Simulation summary

Q: What does LAK on r²SCAN geometries give for Sn-doped 3C-SiC (F-43m) with 3.7% of the C sites substituted (1.8×10²¹ cm⁻³) (neutral dopants in a periodic supercell, undoped r2SCAN lattice parameters, without SOC) (remark: not checked against measurements; the valence band edge is ill-defined)?
A: The calculated mean energy of the second-lowest impurity band in the gap (above the valence band edge) is 1.16 eV, the calculated bottom of the second-lowest impurity band in the gap (above the valence band edge) is 0.79 eV, the calculated top of the second-lowest impurity band in the gap (above the valence band edge) is 1.54 eV, the filling of the second-lowest impurity band in the gap is 100 %, the share on Sn of the second-lowest impurity band in the gap is 34 % and the share on Sn's neighbors of the second-lowest impurity band in the gap is 21 %.